Calculated properties

the aqueous cleavage of the Zn-Se bond of Zn(OH)(H2O)2-SeH (a cluster model of ZnSe) by OH⁻, 3 further explicit waters, etchant at 1 mol/L, hydrolysis
functional: PBE0-D3(BJ)/SMD//B3LYP-D4
remark: this method missed its lab check; includes the metal's uptake of water; the metal may hold too few waters
Gibbs energy of the reactant complex relative to the separated reactants (25 °C): -34.3 kJ/mol
Gibbs energy of the transition state relative to the separated reactants (Zn-O forms and Zn-Se breaks, 25 °C): 12.5 kJ/mol
Gibbs energy of the product complex relative to the separated reactants (25 °C): 2.4 kJ/mol

aqueous etching of the Si-Si bond of an edge SiHF-Si on a ten-atom silicon cage capped with H (a cluster model of a (100) silicon face) by neutral HF with H3O⁺, 3 additional explicit water molecules, 1 M preassociated etchant, associative pathway
functional: PBE0-D3(BJ)/SMD//B3LYP-D4
remark: this method missed its lab check
Gibbs energy of the reactant complex relative to the separated reactants (25 °C): 26.9 kJ/mol
Gibbs energy of the intermediate relative to the separated reactants (adduct, 25 °C): 54.7 kJ/mol
Gibbs energy of the second transition state relative to the separated reactants (Si-Si breaks and 2 H transfers, 25 °C): 108.7 kJ/mol
Gibbs energy of the product complex relative to the separated reactants (25 °C): -40.5 kJ/mol

the aqueous cleavage of the Sn-O bond of Sn(OH)-OSnOH (a cluster model of SnO) by HF, 3 further explicit waters, etchant at 1 mol/L, a path on which the metal first binds the new group
functional: r2SCAN-D4/SMD//B3LYP-D4
remark: this method missed its lab check; includes the metal's uptake of water; the metal may hold too few waters; forms with a further bridge, which can be much lower, were left out
Gibbs energy of the reactant complex relative to the separated reactants (25 °C): -97.6 kJ/mol
Gibbs energy of the first transition state relative to the separated reactants (Sn-F forms, 25 °C): -86.3 kJ/mol
Gibbs energy of the intermediate relative to the separated reactants (with the bond whole and a new group other than water on the metal, 25 °C): -119.6 kJ/mol
Gibbs energy of the product complex relative to the separated reactants (25 °C): -96.9 kJ/mol

Ge-O bond breaking in the cluster Ge(GeH3)2(OH)-OGeH3, modelling the native oxide of germanium, by HF2⁻ in aqueous solution, microsolvated by 3 extra waters, 1 mol/L etchant, associative route
functional: LC-ωPBE-D3(BJ)/SMD//B3LYP-D4
remark: this method missed its lab check
Gibbs energy of the reactant complex relative to the separated reactants (25 °C): 21.5 kJ/mol
Gibbs energy of the first transition state relative to the separated reactants (Ge-F forms and H transfer, 25 °C): 45.0 kJ/mol
Gibbs energy of the intermediate relative to the separated reactants (adduct, 25 °C): 36.4 kJ/mol
Gibbs energy of the product complex relative to the separated reactants (25 °C): 30.3 kJ/mol

the aqueous oxidation of the Si-Si bond of SiF3-SiF3 (a cluster model of silicon) by HO2⁻, 3 further explicit waters, etchant at 1 mol/L, multistep oxidation
functional: ωB97M-V/SMD//B3LYP-D4
remark: this method missed its lab check
Gibbs energy of the reactant complex relative to the separated reactants (25 °C): 14.8 kJ/mol
Gibbs energy of the first transition state relative to the separated reactants (Si-O forms, 25 °C): 16.5 kJ/mol
Gibbs energy of the first intermediate relative to the separated reactants (adduct, 25 °C): -107.0 kJ/mol
Gibbs energy of the second transition state relative to the separated reactants (Si-O forms, 25 °C): -97.4 kJ/mol
Gibbs energy of the second intermediate relative to the separated reactants (adduct, 25 °C): -106.4 kJ/mol
Gibbs energy of the third transition state relative to the separated reactants (Si-O forms, Si-Si breaks, O-O breaks and 3 H transfers, 25 °C): -74.6 kJ/mol

cleavage of the Si–Br bond in the Si(SiH3)3–Br cluster model of halogen-etched silicon by HF2⁻ in aqueous solution, microsolvated by 4 extra waters, 1 mol/L etchant, associative route
functional: r2SCAN-D4/SMD//B3LYP-D4
remark: this method missed its lab check
Gibbs energy of the reactant complex relative to the separated reactants (25 °C): 22.0 kJ/mol
Gibbs energy of the intermediate relative to the separated reactants (adduct, 25 °C): -6.4 kJ/mol
Gibbs energy of the product complex relative to the separated reactants (25 °C): -30.7 kJ/mol

reaction of the F⁻ anion with SiH2(GeH3)–GeH3 (model compound for SiGe) that cleaves the Si–Ge linkage in water, +1 explicit H2O, [etchant] = 1 M, associative route
functional: LC-ωPBE-D3(BJ)/SMD//B3LYP-D4
remark: this method missed its lab check; with so few waters the separated reactants lie too high, so the etchant seems too reactive
Gibbs energy of the reactant complex relative to the separated reactants (25 °C): 28.7 kJ/mol
Gibbs energy of the first transition state relative to the separated reactants (Si-F forms, 25 °C): 36.7 kJ/mol
Gibbs energy of the first intermediate relative to the separated reactants (adduct, 25 °C): 19.3 kJ/mol
Gibbs energy of the second intermediate relative to the separated reactants (with the bond broken and a new group on the center, 25 °C): 50.8 kJ/mol
Gibbs energy of the third intermediate relative to the separated reactants (with the bond broken and a new group on the center, 25 °C): 54.2 kJ/mol
Gibbs energy of the fourth transition state relative to the separated reactants (H transfer, 25 °C): 59.3 kJ/mol

reaction in which H2O2 oxidizes the Si-Si bond of the silicon model cluster Si(SiH3)F2-SiH3 in water, 1 additional explicit water molecule(s), etchant 1 mol/L, stepwise oxidation
functional: DLPNO-CCSD(T)/CBS//B3LYP-D4 plus ωB97M-V/SMD solvation
remark: this method missed its lab check
Gibbs energy of the reactant complex relative to the separated reactants (25 °C): 27.7 kJ/mol
Gibbs energy of the first transition state relative to the separated reactants (Si-O forms, 25 °C): 86.5 kJ/mol
Gibbs energy of the first intermediate relative to the separated reactants (adduct, 25 °C): 80.2 kJ/mol
Gibbs energy of the second transition state relative to the separated reactants (H transfer, 25 °C): 111.4 kJ/mol
Gibbs energy of the second intermediate relative to the separated reactants (adduct, 25 °C): 83.1 kJ/mol
Gibbs energy of the product complex relative to the separated reactants (25 °C): -537.6 kJ/mol

breaking of the Cd-S bond in a cluster model of CdS, Cd(OH)(H2O)2-SH, on reaction with H3PO4 in the aqueous phase, 3 additional explicit water molecules, 1 M etchant, direct pathway without adduct formation
functional: LC-ωPBE-D3(BJ)/SMD//B3LYP-D4
remark: this method missed its lab check; includes the metal's uptake of water; the metal may hold too few waters
Gibbs energy of the reactant complex relative to the separated reactants (25 °C): -45.5 kJ/mol
Gibbs energy of the transition state relative to the separated reactants (2 Cd-O bonds form and Cd-S breaks, 25 °C): -1.1 kJ/mol
Gibbs energy of the product complex relative to the separated reactants (25 °C): -13.1 kJ/mol

hydrolysis of the W–O bond in the WO3 cluster model WO2(OH)-OWO2OH by H2O in aqueous solution, +6 explicit H2O, pure H2O, hydrolysis
functional: ωB97M-V/C-PCM//B3LYP-D4
remark: this method missed its lab check; includes the metal's uptake of water; the metal may hold too few waters; forms with a further bridge, which can be much lower, were left out
Gibbs energy of the reactant complex relative to the separated reactants (25 °C): -117.1 kJ/mol
Gibbs energy of the transition state relative to the separated reactants (W-O breaks, 25 °C): -51.8 kJ/mol
Gibbs energy of the product complex relative to the separated reactants (25 °C): -78.9 kJ/mol

water-induced Si–Si bond scission in the Si(OH)3-SiF3 cluster model of silicon in aqueous solution, +3 explicit H2O, pure H2O, associative
functional: PBE0-D3(BJ)/SMD//B3LYP-D4
remark: this method missed its lab check
Gibbs energy of the reactant complex relative to the separated reactants (25 °C): -0.7 kJ/mol
Gibbs energy of the first transition state relative to the separated reactants (Si-O forms, 25 °C): 36.1 kJ/mol
Gibbs energy of the first intermediate relative to the separated reactants (adduct, 25 °C): 32.5 kJ/mol
Gibbs energy of the second transition state relative to the separated reactants (Si-Si breaks and H transfer, 25 °C): 58.2 kJ/mol
Gibbs energy of the second intermediate relative to the separated reactants (with the bond broken and a new group on the center, 25 °C): 18.6 kJ/mol
Gibbs energy of the third transition state relative to the separated reactants (H transfer, 25 °C): 15.0 kJ/mol

breaking of the V-O bond in a cluster model of V2O5, VO(OH)2-OVO(OH)2, on reaction with HF in the aqueous phase, 3 additional explicit water molecules, 1 M etchant, pathway in which the metal first binds the incoming group
functional: LC-ωPBE-D3(BJ)/SMD//B3LYP-D4
remark: this method missed its lab check; includes the metal's uptake of water; the metal may hold too few waters; forms with a further bridge, which can be much lower, were left out
Gibbs energy of the reactant complex relative to the separated reactants (25 °C): 28.2 kJ/mol
Gibbs energy of the first intermediate relative to the separated reactants (with the bond whole and a new group other than water on the metal, 25 °C): -0.9 kJ/mol
Gibbs energy of the second transition state relative to the separated reactants (H transfer, 25 °C): 35.6 kJ/mol
Gibbs energy of the second intermediate relative to the separated reactants (with the bond whole and a new group other than water on the metal, 25 °C): 18.8 kJ/mol
Gibbs energy of the third transition state relative to the separated reactants (V-O breaks, 25 °C): 43.1 kJ/mol

aqueous hydrolysis by water of the Hf-O bond in the hafnium silicate cluster model Hf(OSiH3)2(OH)-OSiH3, +3 explicit H2O, pure H2O, hydrolysis
functional: ωB97M-V/C-PCM//B3LYP-D4
remark: this method missed its lab check; includes the metal's uptake of water; the metal may hold too few waters; forms with a further bridge, which can be much lower, were left out
Gibbs energy of the reactant complex relative to the separated reactants (25 °C): -63.8 kJ/mol
Gibbs energy of the transition state relative to the separated reactants (Hf-O breaks, 25 °C): 11.5 kJ/mol
Gibbs energy of the product complex relative to the separated reactants (25 °C): -32.0 kJ/mol

B–O bond scission via acidic hydrolysis with H3O⁺(aq) in the B(OH)2–OSi(OH)3 cluster model of borosilicate glass, microsolvated by 6 extra waters, 1 mol/L etchant, associative route
functional: ωB97M-V/SMD//B3LYP-D4
remark: this method missed its lab check; probably too high, as the hydronium must stay beside the bond
Gibbs energy of the reactant complex relative to the separated reactants (25 °C): 12.0 kJ/mol
Gibbs energy of the first transition state relative to the separated reactants (B-O forms, 25 °C): 48.1 kJ/mol
Gibbs energy of the first intermediate relative to the separated reactants (adduct, 25 °C): 38.7 kJ/mol
Gibbs energy of the second intermediate relative to the separated reactants (adduct, 25 °C): 53.0 kJ/mol
Gibbs energy of the product complex relative to the separated reactants (25 °C): 24.1 kJ/mol

aqueous oxidation of the Si-H bond of Si(SiH3)2F-H (a cluster model of silicon) by H2O2 with NH3, 3 extra explicit H2O, preassociated etchant at 1 mol/L, multistep oxidation
functional: ωB97M-V/C-PCM//B3LYP-D4
remark: this method missed its lab check
Gibbs energy of the reactant complex relative to the separated reactants (25 °C): 21.2 kJ/mol
Gibbs energy of the intermediate relative to the separated reactants (adduct, 25 °C): 5.8 kJ/mol
Gibbs energy of the product complex relative to the separated reactants (25 °C): -418.6 kJ/mol

GeH2(GeH3)-GeH3 + HO2⁻ reaction (aqueous Ge-Ge oxidation, cluster model of Ge), extra explicit H2O: 6, etchant: 1 mol/L, mechanism: one-step oxidation
functional: PBE0-D3(BJ)/SMD//B3LYP-D4
remark: this method missed its lab check
Gibbs energy of the reactant complex relative to the separated reactants (25 °C): 20.4 kJ/mol
Gibbs energy of the transition state relative to the separated reactants (2 Ge-O bonds form, Ge-Ge breaks and O-O breaks, 25 °C): 115.7 kJ/mol
Gibbs energy of the product complex relative to the separated reactants (25 °C): -308.5 kJ/mol

aqueous cleavage of the Si-C bond of Si(OH)F2-CH2SiH3 (a cluster model of SiC or SiCO) by HF with H3O⁺, 3 additional explicit water molecules, 1 M preassociated etchant, associative pathway
functional: LC-ωPBE-D3(BJ)/SMD//B3LYP-D4
remark: this method missed its lab check
Gibbs energy of the reactant complex relative to the separated reactants (25 °C): 22.3 kJ/mol
Gibbs energy of the first transition state relative to the separated reactants (Si-F forms and H transfer, 25 °C): 55.2 kJ/mol
Gibbs energy of the intermediate relative to the separated reactants (adduct, 25 °C): 35.3 kJ/mol
Gibbs energy of the second transition state relative to the separated reactants (Si-O forms, Si-C breaks and H transfer, 25 °C): 150.2 kJ/mol
Gibbs energy of the product complex relative to the separated reactants (25 °C): -47.4 kJ/mol

Ti-O bond cleavage of the Ti silicate cluster model TiF3-OSi(OH)3 by acid hydrolysis with H3O⁺ in water, 3 additional explicit water molecules, 1 M etchant, hydrolysis
functional: PBE0-D3(BJ)/SMD//B3LYP-D4
remark: this method missed its lab check; includes the metal's uptake of water; the metal may hold too few waters; forms with a further bridge, which can be much lower, were left out
Gibbs energy of the reactant complex relative to the separated reactants (25 °C): -2.7 kJ/mol
Gibbs energy of the transition state relative to the separated reactants (Ti-O breaks, 25 °C): 45.4 kJ/mol
Gibbs energy of the product complex relative to the separated reactants (25 °C): 2.0 kJ/mol

the aqueous cleavage of the Si-O bond of Si(CH3)(OH)2-OSi(OH)3 (a cluster model of a low-k organosilicate) by H2PO4⁻, 3 further explicit waters, etchant at 1 mol/L, associative path
functional: r2SCAN-D4/SMD//B3LYP-D4
remark: this method missed its lab check
Gibbs energy of the reactant complex relative to the separated reactants (25 °C): -24.0 kJ/mol
Gibbs energy of the first transition state relative to the separated reactants (Si-O forms, 25 °C): 44.7 kJ/mol
Gibbs energy of the intermediate relative to the separated reactants (adduct, 25 °C): 42.2 kJ/mol
Gibbs energy of the second transition state relative to the separated reactants (Si-O breaks and H transfer, 25 °C): 59.8 kJ/mol
Gibbs energy of the product complex relative to the separated reactants (25 °C): -12.1 kJ/mol

Si(NH2)(OH)2-NHSiH3 + NH4⁺/HF2⁻ reaction in water (Si–N cleavage, silicon nitride cluster model), 3 additional explicit water molecules, 1 M preassociated etchant, associative pathway
functional: r2SCAN-D4/SMD//B3LYP-D4
remark: this method missed its lab check
Gibbs energy of the reactant complex relative to the separated reactants (25 °C): -14.7 kJ/mol
Gibbs energy of the first transition state relative to the separated reactants (Si-F forms, 25 °C): 14.7 kJ/mol
Gibbs energy of the first intermediate relative to the separated reactants (adduct, 25 °C): -38.1 kJ/mol
Gibbs energy of the second transition state relative to the separated reactants (H transfer, 25 °C): 0.3 kJ/mol
Gibbs energy of the second intermediate relative to the separated reactants (adduct, 25 °C): -15.8 kJ/mol
Gibbs energy of the third transition state relative to the separated reactants (H transfer, 25 °C): -8.2 kJ/mol

acidic hydrolysis of Si(OH)3-OH at the Si-O bond by H3O⁺ in aqueous solution, +1 explicit H2O, [etchant] = 1 M, associative route
functional: PBE0-D3(BJ)/SMD//B3LYP-D4
remark: this method missed its lab check; with so few waters the separated reactants lie too high, so the etchant seems too reactive
Gibbs energy of the reactant complex relative to the separated reactants (25 °C): 18.0 kJ/mol
Gibbs energy of the intermediate relative to the separated reactants (adduct, 25 °C): 60.5 kJ/mol
Gibbs energy of the product complex relative to the separated reactants (25 °C): 18.2 kJ/mol

H3PO4-induced Si–O bond scission in Si(CH3)(OH)2–OSiH3 (low-k OSG cluster model) in water, no explicit water beyond the model, etchant concentration 1 mol·L⁻¹, direct mechanism, no adduct formed
functional: PBE0-D3(BJ)/SMD//B3LYP-D4
remark: this method missed its lab check
Gibbs energy of the reactant complex relative to the separated reactants (25 °C): 3.0 kJ/mol
Gibbs energy of the transition state relative to the separated reactants (Si-O forms, Si-O breaks and H transfer, 25 °C): 97.5 kJ/mol
Gibbs energy of the product complex relative to the separated reactants (25 °C): 12.2 kJ/mol

the aqueous cleavage of the Sn-O bond of Sn(OH)3-OSi(OH)3 (a cluster model of a silicate of Sn) by H3PO4, 3 further explicit waters, etchant at 1 mol/L, a path on which the metal first binds the new group
functional: ωB97M-V/C-PCM//B3LYP-D4
remark: this method missed its lab check; includes the metal's uptake of water; the metal may hold too few waters; forms with a further bridge, which can be much lower, were left out
Gibbs energy of the reactant complex relative to the separated reactants (25 °C): -39.6 kJ/mol
Gibbs energy of the first transition state relative to the separated reactants (Sn-O forms and H transfer, 25 °C): -19.3 kJ/mol

the aqueous cleavage of the Si-C bond of Si(OH)3-CH2Si(OH)3 (a cluster model of SiC or SiCO) by HF2⁻, 3 further explicit waters, etchant at 1 mol/L, associative path
functional: ωB97M-V/C-PCM//B3LYP-D4
remark: this method missed its lab check
Gibbs energy of the reactant complex relative to the separated reactants (25 °C): 3.8 kJ/mol
Gibbs energy of the first transition state relative to the separated reactants (Si-F forms, 25 °C): 53.9 kJ/mol
Gibbs energy of the intermediate relative to the separated reactants (adduct, 25 °C): 30.5 kJ/mol
Gibbs energy of the second transition state relative to the separated reactants (Si-C breaks and H transfer, 25 °C): 139.1 kJ/mol
Gibbs energy of the product complex relative to the separated reactants (25 °C): -97.4 kJ/mol